{"formula": "orthorhombic antipolar HfO₂ (space group No. 61, Pbca) containing magnesium on 3.12% and molybdenum on 3.12% of its cation sites", "case": "unstressed, disorder represented by a single Hf₃₀MgMoO₆₄ quasirandom cell", "xc": "r²SCAN", "remark": "not checked against measurements", "ΔE relative to the polar Pca2_1 phase [meV per formula unit]": -14.8}
{"formula": "TaN", "sg": "P-62m", "case": "Re migration by the vacancy mechanism, on Ta's site, paired with a vacancy of Ta, rich limits set by the pure elements or spontaneous vacancies, ignoring other compounds", "xc": "optB86b-vdW on r²SCAN geometries", "remark": "the same calculation in r2SCAN missed its lab check; may not be converged with the cell's size; diffusion in real samples may be far faster", "Q with thermal equilibrium vacancies (Ta-rich limit) [eV]": 6.05, "Q with thermal equilibrium vacancies (N-rich limit) [eV]": 3.37}
{"formula": "aluminum nitride AlN", "case": "yttrium–yttrium defect pair (Y_Al–Y_Al), charge -1, spin 1/2, about Cs symmetry, nucleus: N with 3 Al at 1.82 to 1.86 Å and 1 Y at 2.17 Å, 2.17 Å from the atom with the most spin, mean of 2 alike", "xc": "r²SCAN on HSE06 geometries", "remark": "in a test radical the isotropic part was over 25% off the all-electron value", "isotropic hyperfine parameter A_iso of ¹⁴N [MHz]": 14.6, "¹⁴N dipolar HFCC A_dip (A∥ = A_iso + 2A_dip) [MHz]": 1.04}
{"formula": "amorphous In2O3", "case": "O atom (bonded to 3 In; 2.94 Å from the defect) at interstitial H (charge -1; as H on metal; nearest metals In at 1.9 Å, In at 2.7 Å, In at 2.9 Å, In at 3.1 Å and In at 3.2 Å)", "xc": "r²SCAN", "remark": "such values missed their lab check; a learned potential made the glass; usually not the lowest form at this charge", "nuclear quadrupole coupling constant C_Q of ¹⁷O [MHz]": 4.61, "η (EFG)": 0.53}
{"formula": "As2Se3", "sg": "C2/m", "case": "Li on As's site, on the 4i site with 6 Se neighbours at a mean 2.68 Å", "xc": "r²SCAN+rVV10 with HSE06 band edges", "remark": "a further charge may be stable; this method missed its lab check", "highest thermodynamically stable charge state [e]": 0.00, "lowest thermodynamically stable charge state [e]": -2}
{"formula": "amorphous multicomponent oxide with In, Ga and Zn cations in a mole ratio of 1:2:1", "case": "O atom (bonded to 1 In and 2 Ga at 1.83 to 2.21 Å), non-defective cell, melt-quench realization 5", "xc": "HSE06 on r²SCAN geometries", "remark": "such values missed their lab check; a learned potential made the glass", "nuclear quadrupole coupling constant C_Q of ¹⁷O [MHz]": 4.70}
{"formula": "ordered Ga₀.₅Al₀.₅Sb", "sg": "P4̄m2", "case": "interstitial zinc atom (Znᵢ), alloy with ordered site occupancies", "xc": "DD-RSH-CAM", "minimum Zn–Ga interatomic distance in charge state +1 [Å]": 2.75, "minimum Zn–Al interatomic distance in charge state 0 [Å]": 2.70}
{"formula": "dissociation of [As(C₃H₂O₄)(OH)₄]⁻ in water into [AsO₂(C₃H₂O₄)(OH)]²⁻, H₂O and H⁺", "case": "ligand, in any protonation state: malonate", "xc": "r²SCAN-D4/SMD//B3LYP-D4 with no outer waters and a literature proton hydration energy", "remark": "the same calculation in ωB97M-V/SMD missed its lab check; the method's mean absolute error on like measurements is 4.0 log units", "dissociation constant (pKa, 25 °C)": 7.8}
{"formula": "amorphous In-Ga-Zn oxide (In:Ga:Zn = 2:1:3)", "case": "Zn atom (bonded to 4 O; 3.37 Å from the defect) at interstitial H (charge -1; as a hydroxyl; nearest metals Zn at 2.5 Å, Zn at 2.6 Å, In at 2.8 Å, Ga at 3.0 Å and In at 3.2 Å)", "xc": "r²SCAN", "remark": "not checked against measurements; a learned potential made the glass; it may ionize in a larger cell; metals trap two of the electrons, and in HSE06 such forms are almost never as stable as charge +1; includes a lasting rearrangement of the glass; without the cell's charged background, about 0.2 eV higher per unit of positive charge; with the core hole its sign may differ", "initial-state zinc 1s core-electron binding energy minus its mean value in the film without defects [eV]": -0.40, "ΔEB(Zn 1s, initial state) with respect to the same site in the defect-free cell [eV]": -0.47}
{"formula": "4H-CSi", "case": "vanadium-for-silicon substitution, 4H polytype, charge -1, spin 1, on the quasi-cubic site of Si, about C3v symmetry, nucleus: C with 3 Si at 1.84 to 1.85 Å and 1 V at 2.03 Å, 2.03 Å from the atom with the most spin, mean of 3 alike", "xc": "HSE06", "¹³C hyperfine A-tensor eigenvalue closest to zero [MHz]": -11.7, "A(¹³C) principal value (second largest in magnitude) [MHz]": -12.6, "largest-magnitude principal component of the carbon-13 HFC tensor [MHz]": -13.1, "core polarisation term of the ¹³C isotropic HFCC [MHz]": 1.78}
{"formula": "bare Cu(111) surface", "case": "reaction Me* → CH2* + H* (ligand's decomposition on a metal; following CH4 → Me* + H), 0.88 nm² surface cell", "xc": "RPBE//r²SCAN+rVV10", "remark": "not checked against measurements", "energy of reaction [eV]": 0.96, "reaction energy for forming the product at the most favourable site found [eV]": 0.95}
{"formula": "nonpolar orthorhombic Pbcn polymorph of Hf₀.₇₅Zr₀.₂₅O₂ at an Ti cation fraction of 6.25%", "case": "unstressed, disorder represented by a single Hf₂₃Zr₇Ti₂O₆₄ quasirandom cell", "xc": "r²SCAN+rVV10", "mean Bader charge on Ti atoms [e]": 2.38, "mean Bader charge on Hf atoms [e]": 2.74, "mean Bader charge on Zr atoms [e]": 2.71, "mean Bader charge on O atoms [e]": -1.35}
{"formula": "YF₃(010)", "case": "reaction Y(OCH3)* + F* + CH3OH(g) → Y(OCH3)2* + HF(g) at a top Y atom (originally bonded to 8 F), 1.66 nm² surface cell", "xc": "ωB97M-V//r²SCAN+rVV10", "remark": "not checked against measurements", "reaction energy of the ligand's uptake [eV]": 0.49}
{"formula": "amorphous multicomponent oxide with In, Ga and Zn cations in a mole ratio of 1:3:6", "case": "Zn atom (neighbours O at 1.95, 1.98 and 2.12 Å; H at 1.57 Å; nearest metal Zn at 2.58 Å; 1.57 Å from the defect) at interstitial H (charge -1; as H on metal; nearest metals Zn at 1.6 Å, Zn at 1.8 Å, Zn at 2.6 Å, Ga at 2.9 Å and Ga at 3.4 Å)", "xc": "HSE06 ΔSCF on r²SCAN geometries", "remark": "not checked against measurements; a learned potential made the glass; usually not the lowest form at this charge; includes a lasting rearrangement of the glass; without the cell's charged background, about 0.2 eV higher per unit of positive charge", "ΔEB(Zn 2p) with respect to the pristine-film Zn average [eV]": 0.27}
{"formula": "hafnon (HfO₄Si)", "case": "titanium–phosphorus defect pair (Ti_Hf–P_Si), q = -3, S = 1, approximate C1 symmetry", "xc": "DD-PBE0 on HSE06 geometries", "total hafnium spin population [electrons]": 0.02, "total oxygen spin population [electrons]": 0.22, "total phosphorus spin population [electrons]": 0.01, "total silicon spin population [electrons]": 0.02, "total titanium spin population [electrons]": 1.73}
{"formula": "Ge dangling bond back-bonded to three Ge atoms near the Al₂O₃/Ge(001) interface", "case": "0.6 Å into the Ge from interface 2, the lower (001) face of Ge against Al2O3, total charge +1, reaction: Ge-H → bare Ge + H in a nearby bond", "xc": "HISS + transition-state theory with a kT/h prefactor", "remark": "one path at one site in one model; a carrier stays in the bands, so the reacting atoms have another charge; not checked against measurements", "log10 kf (kf in s⁻¹, ZPE-corrected) at 125 °C": -16.0, "log10 kf (kf in s⁻¹, ZPE-corrected) at 400 °C": -4.0, "log10 of the reverse-reaction rate per second with zero-point vibrational energy correction, 125 °C": 2.7, "log10 of the reverse-reaction rate per second with zero-point vibrational energy correction, 400 °C": 7.1}
{"formula": "β-N₄Si₃", "case": "rhenium-for-silicon substitution (Re_Si)", "xc": "HSE06", "remark": "spin-orbit coupling matters here, and is left out; less sure for a partly filled d or f shell; the host's gap may be too narrow", "(−/3−) CTL below the CBM [eV]": 1.46, "(3−/4−) CTL above the VBM [eV]": 5.24, "(3−/4−) CTL below the CBM [eV]": 0.53}
{"formula": "wurtzite ZnO", "sg": "P63mc", "case": "interstitial Fe, charge +3, 5 unpaired electrons, no free-carrier scattering, averaged over directions", "xc": "r²SCAN + T-matrix and Boltzmann transport", "remark": "this method missed its lab check on dopants that give free carriers; the defect's scattering is probably a little low; leaves out scattering by the defect's spin or reorientation", "κph (T = 300 K, n_def = 1 × 10¹⁷ cm⁻³) [W/m-K]": 47.9, "κL at 300 K with 1 × 10¹⁸ defects/cm³ [W/m-K]": 46.6, "300 K lattice thermal conductivity at a defect density of 1E19 cm-3 [W/m-K]": 38.8, "phonon thermal conductivity at 300 K and a defect density of 1 × 10²⁰ cm⁻³ [W/m-K]": 20.1, "κL at 300 K with 1 × 10²¹ defects/cm³ [W/m-K]": 6.47}
{"formula": "SiO₂-on-Si₃N₄ structure", "case": "N atom (bonded to 4 Si at 1.84 to 2.01 Å; 4.4 Å from the defect's centre; 5.3 Å into the amorphous Si3N4 from the other interface) at an N vacancy (charge +1; 6.2 Å into the amorphous Si3N4 from the interface) in a stack", "xc": "HSE06", "remark": "one small model of the interface", "q_N (IAO, ground state) [e]": -1.00}
{"formula": "zirconium boride ZrB₂", "sg": "P6/mmm", "case": "silicon-for-zirconium substitution (Si_Zr)", "xc": "PBEsol on r²SCAN geometries", "remark": "not checked against measurements; may not be converged with the cell's size", "dissolution energy of Si with elemental bulk Si and Zr as reference states [eV]": 5.94}
{"formula": "Al replacing Si at the coincidence heterointerface of the tetragonal polymorph of MoSi₂, (110) face, and the Ta-terminated (0001) face of WC-prototype TaN", "case": "most stable solute position, Γ = 1/0.71 atoms/nm², 4:9 interface supercell, twisted by 0.1°, TaN lattice strained 2.8% and 2.5%", "xc": "r²SCAN", "remark": "an idealized interface, with no sites tried inside the TaN", "r_min(Al–Si) measured from the solute [Å]": 2.55, "r_min(Al–Mo) measured from the solute [Å]": 2.63, "r_min(Al–Ta) measured from the solute [Å]": 2.72, "Bader charge on the Al solute atom [e]": 1.78, "Voronoi volume VV of solute Al [Å3]": 14.7}
{"formula": "amorphous multicomponent oxide with In, Ga and Zn cations in a mole ratio of 2:1:2", "case": "O atom (bonded to 2 In and 2 Zn; 3.29 Å from the defect) at an O vacancy holding two H (charge +2; as one H on metal and a hydroxyl; the missing O was bonded to 2 In and 1 Zn; nearest metals In at 1.8 Å, Zn at 2.5 Å, Zn at 2.7 Å, In at 2.8 Å and Zn at 3.2 Å)", "xc": "r²SCAN", "remark": "not checked against measurements; a learned potential made the glass; the structure isn't a minimum in HSE06; includes a lasting rearrangement of the glass; without the cell's charged background, about 0.2 eV higher per unit of positive charge; with the core hole its sign may differ", "initial-state oxygen 1s core-electron binding energy minus its mean value in the film without defects [eV]": 0.12, "ΔEB(O 1s, initial state) with respect to the same site in the defect-free cell [eV]": 0.08}
{"formula": "monoclinic O₂Zr", "case": "osmium-for-zirconium substitution (Os_Zr), charge -3, spin 1/2, about C1 symmetry, nucleus: O with 2 Zr at 2.03 to 2.18 Å and 1 Os at 2.09 Å, 2.09 Å from the atom with the most spin", "xc": "HSE06", "remark": "this charge is never the stable one", "¹⁷O isotropic hyperfine coupling constant [MHz]": 2.10, "anisotropic ¹⁷O hyperfine coupling constant b (A∥ = a + 2b) [MHz]": -1.18, "nuclear quadrupole coupling constant of ¹⁷O [MHz]": -2.57, "quadrupole asymmetry parameter": 0.29, "local spin population from Voronoi analysis [electrons]": 0.012, "PAW-sphere p spin population of the atom [electrons]": 0.002}
{"formula": "amorphous HfO₂ layer between (001)-oriented Ti₃AlC electrodes", "case": "O atom (bonded to 4 Hf at 2.03 to 2.46 Å; 3.2 Å from the defect's centre; 4.5 Å into the amorphous HfO2 from the electrode's outer plane) at Cl on O's site (1.9 Å into the amorphous HfO2 from the electrode's outer plane) in a stack", "xc": "LAK ΔSCF on r²SCAN geometries", "remark": "atoms' shifts narrowly missed their lab check; one small model of the interface; the stack's own moments are left out; the shift's zero is unsure by a few tenths of an eV", "O 1s CLS vs. the mean BE 3–5.5 Å from the metal in defect-free a-HfO₂ [eV]": -0.20}